Calculated properties

At the BEEF-vdW level, a neutral missing O atom (VO) (site 1 of 3) in RhPO5 (C2/c, monoclinic) (28-site supercell) shows a density of states within about 0.4 eV of the Fermi energy of 0.469 states/eV per atom, a spin polarisation near the Fermi level of -16.96 %, a total spin moment m_s of the cell of 3.501 Bohr magnetons and a largest atomic spin magnetic moment of 0.702 Bohr magnetons.
According to r2SCAN+rVV10+SOC, ZnNbTi2 (I4/mmm, tetragonal) has a density of states within about 0.4 eV of the Fermi energy of 0.945 states/eV per atom.
At the MS-PBEl level, Ta at the Y position (TaY) in CuPt3Y2 (P6_3/mmc, hexagonal) (1 in every 12 substituted) shows a density of states within about 0.4 eV of the Fermi energy of 0.469 states/eV per atom.
According to GGA-PBEsol, BiFe2CaO6 (R3, rhombohedral) has a density of states within about 0.4 eV of the Fermi energy of 0.475 states/eV per atom, a spin polarisation near the Fermi level of -55.24 % and a largest atomic spin magnetic moment of 2.687 Bohr magnetons.
At the GGA-PBEsol level, a neutral missing O atom (VO) (next to 1 Co) in CoTiSr4O8 (Cmmm, orthorhombic) (28-site supercell) shows a density of states within about 0.4 eV of the Fermi energy of 0.308 states/eV per atom, a spin polarisation near the Fermi level of -46.09 %, a total spin moment m_s of the cell of 2 Bohr magnetons and a largest atomic spin magnetic moment of 1.261 Bohr magnetons.
According to HSEsol, Ag at the Cu position (AgCu) (site 1 of 2) in ZnCu6Ni (P4/mmm, tetragonal) (1 in every 24 substituted) has a density of states within about 0.4 eV of the Fermi energy of 0.256 states/eV per atom.
According to r²SCAN, a neutral missing Al atom (VAl) (site 2 of 3) in Al4ZnAg3Ba2 (P-4m2, tetragonal) (40-site supercell) (remark: doubtful: the average over energy may be far from the value at the Fermi level itself, and can even change the other way) has a density of states within about 0.4 eV of the Fermi energy of 0.566 states/eV per atom.
At the HSE level, a neutral missing Au atom (VAu) (next to 1 Au and 6 Sn) in Sn8InCuAu6 (P-3m1, trigonal) (48-site supercell) shows a density of states within about 0.4 eV of the Fermi energy of 0.323 states/eV per atom.
At the HSE12s level, InCu2Ce2 (P4/mbm, tetragonal) (remark: doubtful: the average over energy may be far from the value at the Fermi level itself, and can even change the other way) shows a density of states within about 0.4 eV of the Fermi energy of 1.419 states/eV per atom.
At the r²SCAN level, Pb at the In position (PbIn) (site 2 of 8) in In8N5As3 (P3m1, trigonal) (1 in every 24 substituted) shows a density of states within about 0.4 eV of the Fermi energy of 0.131 states/eV per atom.
At the BEEF-vdW level, Zn at the Ti position (ZnTi) in 1T-titanium ditelluride (1 in every 9 substituted) shows a density of states within about 0.4 eV of the Fermi energy of 0.544 states/eV per atom.
At the DFT-LDA level, Ga2Co (P4/mmm, tetragonal) shows a density of states within about 0.4 eV of the Fermi energy of 0.526 states/eV per atom.
According to vdW-DF3-opt2, a neutral Ti interstitial in NbTi3O8 (Pmm2) (24-atom cell) has a density of states within about 0.4 eV of the Fermi energy of 0.686 states/eV per atom.
According to GGA-PBEsol, As at the Sb position (AsSb) in Sc2SbSe (P-6m2, hexagonal) (1 in every 12 substituted) has a density of states within about 0.4 eV of the Fermi energy of 0.516 states/eV per atom.
At the r²SCAN level, Li at the Cu position (LiCu) (next to 8 Cu and 4 Ga) in Ga2Cu5Au (I4/mmm, tetragonal) (1 in every 20 substituted) shows a density of states within about 0.4 eV of the Fermi energy of 0.284 states/eV per atom.
According to GGA-PBEsol, Ba at the La position (BaLa) in ScLaC (Pmmn, orthorhombic) (1 in every 12 substituted) has a density of states within about 0.4 eV of the Fermi energy of 0.945 states/eV per atom.
According to r²SCAN, a neutral missing Co atom (VCo) in Cu2Pt3Co (Pmm2, orthorhombic) (36-site supercell) has a density of states within about 0.4 eV of the Fermi energy of 0.764 states/eV per atom, a spin polarisation near the Fermi level of -21.77 %, a total spin moment m_s of the cell of 13.9 Bohr magnetons and a largest atomic spin magnetic moment of 2.180 Bohr magnetons.
At the r2SCAN+rVV10+SOC level, Zr substituting for La in LaRuPdSi2 (I-4m2) (1 in 9) shows a density of states within about 0.4 eV of the Fermi energy of 0.500 states/eV per atom.
At the GFN1-xTB (tight binding) level, As at the Ge position (AsGe) (site 9 of 11) in SnGe11 (P1, triclinic) (1 in every 33 substituted) shows a density of states within about 0.4 eV of the Fermi energy of 0.179 states/eV per atom.
At the GGA-PBEsol level, Al4GaIr (I4_1/amd, tetragonal) shows a density of states within about 0.4 eV of the Fermi energy of 0.332 states/eV per atom, a Hill-averaged shear modulus G_H of 49.00 GPa, a VRH-averaged elastic modulus E of 126.7 GPa, a c11 of 143.7 GPa, a c12 of 73.24 GPa and a c13 of 80.65 GPa.
At the HISS level, SnNiCoZr (F-43m, cubic) shows a density of states within about 0.4 eV of the Fermi energy of 0.609 states/eV per atom.
According to r²SCAN, Mn5Si3 (P6_3/mcm, hexagonal) (remark: doubtful: a missing or small moment may come from starting with too little spin, or none) has a density of states within about 0.4 eV of the Fermi energy of 0.927 states/eV per atom.
According to GFN1-xTB (tight binding), Ga at the Si position (GaSi) (site 3 of 5) in Ge2Si5C (P3m1, trigonal) (x_Ga = 5%) has a density of states within about 0.4 eV of the Fermi energy of 0.197 states/eV per atom.
According to HSE, In3Zn2La2 (P2_1/m, monoclinic) (remark: doubtful: the average over energy may be far from the value at the Fermi level itself, and can even change the other way) has a density of states within about 0.4 eV of the Fermi energy of 0.327 states/eV per atom.